CsGdZnTe₃ (space group Cmcm); HSE06+D3; calculated Eg: 1.98 eV; vs observed: band gap = 2.12 eV (orthorhombic, approximate)